Q: What does DFT-PBEsol give for AlZn₂AgSe₂S₂ in Fmm2?
A: The static εr is 9.6.

Q: What does DFT (r2SCAN) give for ordered Cd₀.₅Mg₀.₅S₀.₅Se₀.₅ in R3m ((0001) plane strained biaxially by -0.75%)?
A: The static εr is 7.8.

Task: estimate the DFT (r2SCAN) result for HfCdN₂ in R3̄m ((0001) plane strained biaxially by +1.6%) (remark: doubtful: two programs disagree under PBEsol).
Answer: static εr 88.9

Task: estimate the DFT-PBEsol result for ordered Mg₀.₂Zn₀.₈Se₀.₂Te₀.₈ in Imm2 (under uniaxial strain of -1.2% in the [001] direction) (remark: doubtful).
Answer: static εr 10.7

Q: What does DFT-PBEsol give for ordered Ga₀.₄Al₀.₆P₀.₈As₀.₂ in Imm2 ((010) plane strained biaxially by -2.4%) (remark: doubtful)?
A: The static εr is 11.4.

Task: estimate the DFT (r2SCAN) result for Bi₄O₇ in P1̄ ((001) plane strained biaxially by +1%).
Answer: static εr 36.4

Q: What does DFT-PBEsol give for TaAsO₅ in P4/nmm?
A: The static εr is 18.5.

Task: estimate the DFT-PBEsol result for ordered Sc₀.₅Ga₀.₂₅Al₀.₂₅N in P4/mmm (remark: doubtful).
Answer: static εr 92.3